1. polar Pca2₁ phase of ZrO2 with 12.5 cat.% Ti, (111) film with ε_xx = ε_yy = +2% in the film plane, one quasirandom Zr28Ti4O64 supercell, monodomain, index 1 for the long axis, index 3 for the polarization direction relative to fluorite: r2SCAN (remark: not checked against measurements; the polar phase is strongly distorted) elastic constant C11 178 GPa, elastic constant C22 349 GPa, elastic constant C33 343 GPa, elastic constant C23 110 GPa, elastic constant C13 33 GPa, elastic constant C12 67 GPa
2. polar Pca2₁ Hf0.5Zr0.5O2 containing Sc on 6.25% of cation sites together with compensating O-site vacancies on 1.56% of O sites, (001) film with ε_xx = ε_yy = +1% in the film plane, one quasirandom Hf15Zr15Sc2O63 supercell, monodomain, index 1 for the long axis, index 3 for the polarization direction relative to fluorite: r2SCAN (remark: not checked against measurements) elastic constant C11 305 GPa, elastic constant C22 378 GPa, elastic constant C33 376 GPa, elastic constant C23 119 GPa, elastic constant C13 89 GPa, elastic constant C12 107 GPa
3. wurtzite AlN with Be on 18.8% of the cation sites and compensating vacancies on 6.25% of the N sites, stress-free, one quasi-random Al39Be9N45 cell, single domain: PBEsol (remark: not checked against measurements) elastic constant C11 321 GPa, elastic constant C12 122 GPa, elastic constant C13 101 GPa, elastic constant C33 299 GPa, elastic constant C44 96 GPa
4. wurtzite GaN with Er on 41.7% of the cation sites, stress-free, one quasi-random Ga28Er20N48 cell, single domain: LDA (remark: not checked against measurements) elastic constant C11 230 GPa, elastic constant C12 130 GPa, elastic constant C13 125 GPa, elastic constant C33 192 GPa, elastic constant C44 60 GPa
5. Pca2_1 Hf0.5Zr0.5O2:Si with 6.25% Si on the cation sublattice and 3.12% uncompensated O vacancies on the O sublattice, mechanically free, single Hf15Zr15Si2O62 SQS, monodomain, long axis as 1, polarization as 3, sign of P taken from the fluorite reference: r2SCAN (remark: not checked against measurements; the polar phase is strongly distorted) elastic constant C11 277 GPa, elastic constant C22 367 GPa, elastic constant C33 369 GPa, elastic constant C23 121 GPa, elastic constant C13 78 GPa, elastic constant C12 111 GPa
6. polar orthorhombic (Pca21) HfO2 with Ca on 3.12% of the cation sites and compensating vacancies on 1.56% of the O sites, (001) film at +3% biaxial strain, one quasi-random Hf31CaO63 cell, single domain, axis 1 the long one and 3 along the polarization as counted from fluorite: LDA (remark: not checked against measurements) elastic constant C11 239 GPa, elastic constant C22 355 GPa, elastic constant C33 338 GPa, elastic constant C23 105 GPa, elastic constant C13 73 GPa, elastic constant C12 63 GPa
7. Sc-doped wurtzite GaN with Sc on 41.7% of cation sites, filling adjacent (0001) planes one after another, Ga28Sc20N48 periodic cell, no epitaxial constraint, relaxed lattice, free of domain walls: r2SCAN (remark: not checked against measurements) elastic constant C11 277 GPa, elastic constant C12 120 GPa, elastic constant C13 116 GPa, elastic constant C33 264 GPa, elastic constant C44 62 GPa
8. (Ca, Ti)-codoped w-AlN with Ca on 16.7% and Ti on 16.7% of cation sites, unstressed single-domain crystal, disorder represented by a single Al32Ca8Ti8N48 quasirandom cell: r2SCAN (remark: not checked against measurements) elastic constant C11 287 GPa, elastic constant C12 131 GPa, elastic constant C13 111 GPa, elastic constant C33 242 GPa, elastic constant C44 86 GPa
9. wurtzite ZnO containing 16.7 at.% calcium relative to total cations, unstressed single-domain crystal, disorder represented by a single Zn40Ca8O48 quasirandom cell: PBEsol (remark: not checked against measurements) elastic constant C11 180 GPa, elastic constant C12 114 GPa, elastic constant C13 103 GPa, elastic constant C33 158 GPa, elastic constant C44 34 GPa
10. (Li, P)-codoped w-AlN with Li on 8.33% and P on 8.33% of cation sites, unstressed single-domain crystal, disorder represented by a single Al40Li4P4N48 quasirandom cell: PBEsol (remark: not checked against measurements) elastic constant C11 328 GPa, elastic constant C12 121 GPa, elastic constant C13 99 GPa, elastic constant C33 269 GPa, elastic constant C44 100 GPa
11. polar orthorhombic (Pca21) ZrO2 with Y on 6.25% of the cation sites and Ta on 6.25% of the cation sites, stress-free, one quasi-random Zr28Y2Ta2O64 cell, single domain, axis 1 the long one and 3 along the polarization as counted from fluorite: r²SCAN+rVV10 (remark: not checked against measurements) elastic constant C11 366 GPa, elastic constant C22 382 GPa, elastic constant C33 367 GPa, elastic constant C23 125 GPa, elastic constant C13 109 GPa, elastic constant C12 143 GPa
12. wurtzite AlN with Zn on 4.17% of the cation sites and Zr on 4.17% of the cation sites, stress-free, one quasi-random Al44Zn2Zr2N48 cell, single domain: PBEsol (remark: not checked against measurements) elastic constant C11 355 GPa, elastic constant C12 138 GPa, elastic constant C13 113 GPa, elastic constant C33 323 GPa, elastic constant C44 103 GPa
13. wurtzite GaN containing 33.3 at.% ytterbium relative to total cations, unstressed single-domain crystal, disorder represented by a single Ga32Yb16N48 quasirandom cell: r²SCAN+rVV10 (remark: not checked against measurements) elastic constant C11 254 GPa, elastic constant C12 134 GPa, elastic constant C13 122 GPa, elastic constant C33 220 GPa, elastic constant C44 69 GPa
14. wurtzite GaN containing 8.33 at.% lanthanum relative to total cations, (0001) layer biaxially strained by -3%, one quasi-random Ga44La4N48 structure, one polar domain: LDA (remark: not checked against measurements) elastic constant C11 337 GPa, elastic constant C12 172 GPa, elastic constant C13 127 GPa, elastic constant C33 384 GPa, elastic constant C44 70 GPa
15. (Mg, Hf)-codoped w-Al0.67Sc0.33N with Mg on 2.08% and Hf on 2.08% of cation sites, unstressed single-domain crystal, disorder represented by a single Al30Sc16HfMgN48 quasirandom cell: LDA (remark: not checked against measurements) elastic constant C11 304 GPa, elastic constant C12 159 GPa, elastic constant C13 142 GPa, elastic constant C33 175 GPa, elastic constant C44 102 GPa
16. wurtzite-structure AlN alloyed with In at 16.7% cation-site occupancy, In atoms filling entire columns along c, Al40In8N48 periodic cell, no epitaxial constraint, relaxed lattice, free of domain walls: HSE06 (remark: not checked against measurements) elastic constant C11 368 GPa, elastic constant C12 136 GPa, elastic constant C13 106 GPa, elastic constant C33 360 GPa, elastic constant C44 107 GPa
17. wurtzite-structure Al0.75Sc0.25N with 6.25% cation-site occupancy by zirconium and 2.08% charge-compensating metal-site vacancies, (0001) layer biaxially strained by +1%, one quasi-random Al32Sc12Zr3N48 structure, one polar domain: PBEsol (remark: not checked against measurements) elastic constant C11 279 GPa, elastic constant C12 144 GPa, elastic constant C13 126 GPa, elastic constant C33 170 GPa, elastic constant C44 106 GPa
18. polar orthorhombic (Pca21) HfO2 with Y on 6.25% of the cation sites and Ta on 6.25% of the cation sites, (001) film at -2% biaxial strain, one quasi-random Hf28Y2Ta2O64 cell, single domain, axis 1 the long one and 3 along the polarization as counted from fluorite: r2SCAN (remark: not checked against measurements) elastic constant C11 457 GPa, elastic constant C22 422 GPa, elastic constant C33 431 GPa, elastic constant C23 154 GPa, elastic constant C13 141 GPa, elastic constant C12 197 GPa
19. polar Pca2₁ Hf0.5Zr0.5O2 containing Sr on 3.12% of cation sites together with compensating O-site vacancies on 1.56% of O sites, (001) film with ε_xx = ε_yy = +1% in the film plane, one quasirandom Zr16Hf15SrO63 supercell, monodomain, index 1 for the long axis, index 3 for the polarization direction relative to fluorite: LDA (remark: not checked against measurements) elastic constant C11 359 GPa, elastic constant C22 374 GPa, elastic constant C33 355 GPa, elastic constant C23 121 GPa, elastic constant C13 116 GPa, elastic constant C12 136 GPa
20. wurtzite AlN containing 16.7 at.% lanthanum relative to total cations, unstressed single-domain crystal, disorder represented by a single Al40La8N48 quasirandom cell: LDA (remark: not checked against measurements) elastic constant C11 280 GPa, elastic constant C12 137 GPa, elastic constant C13 110 GPa, elastic constant C33 299 GPa, elastic constant C44 75 GPa
21. wurtzite-structure GaN with 12.5% cation-site occupancy by silicon and 4.17% charge-compensating metal-site vacancies, unstressed single-domain crystal, disorder represented by a single Ga40Si6N48 quasirandom cell: r²SCAN+rVV10 (remark: not checked against measurements) elastic constant C11 352 GPa, elastic constant C12 128 GPa, elastic constant C13 93 GPa, elastic constant C33 384 GPa, elastic constant C44 95 GPa
22. (Ga, Lu)-codoped w-AlN with Ga on 4.17% and Lu on 4.17% of cation sites, unstressed single-domain crystal, disorder represented by a single Al44Ga2Lu2N48 quasirandom cell: r²SCAN+rVV10 (remark: not checked against measurements) elastic constant C11 384 GPa, elastic constant C12 141 GPa, elastic constant C13 112 GPa, elastic constant C33 360 GPa, elastic constant C44 115 GPa
23. wurtzite GaN containing 8.33 at.% scandium relative to total cations, (0001) layer biaxially strained by -2%, one quasi-random Ga44Sc4N48 structure, one polar domain: r²SCAN+rVV10 (remark: not checked against measurements) elastic constant C11 368 GPa, elastic constant C12 165 GPa, elastic constant C13 118 GPa, elastic constant C33 400 GPa, elastic constant C44 84 GPa
24. (Mg, Zr)-codoped w-AlN with Mg on 8.33% and Zr on 8.33% of cation sites, (0001) layer biaxially strained by -2%, one quasi-random Al40Mg4Zr4N48 structure, one polar domain: PBEsol (remark: not checked against measurements) elastic constant C11 355 GPa, elastic constant C12 160 GPa, elastic constant C13 119 GPa, elastic constant C33 330 GPa, elastic constant C44 87 GPa